First-principles data

PBEsol on r²SCAN geometries run on Mg (P6₃/mmc, hexagonal), slip by 1/3[1̄1̄23] on the (112̄2) plane (remark: not checked against measurements) finished: unstable stacking fault energy γ_usf with in-plane relaxation also allowed = 401 mJ/m²
DD-RSH-CAM run on CaF₂ (Fm3̄m, cubic), O replacing F (O_{F}) (remark: the host's gap may be too wide; this method missed its lab check) finished: donor level (+/0) above Ev = 5.02 eV, donor level (+/0) below Ec = 8.32 eV, acceptor level (0/-) above Ev = 7.48 eV, acceptor level (0/-) below Ec = 5.86 eV
LAK on r²SCAN geometries run on amorphous InGaZnO_x (In/Ga/Zn molar ratio 3/1/2), O atom (bonded to 3 In and 1 Zn at 1.98 to 2.20 Å), no defects, quench #3 (remark: such values missed their lab check; a learned potential made the glass) finished: C_Q(¹⁷O) = 1.10 MHz
r²SCAN run on Ti (P63/mmc), H trapped at a vacancy, H next to 5 Ti finished: partial charge on hydrogen from Bader analysis = -0.75 e, V_Bader(H) = 6.8 Å3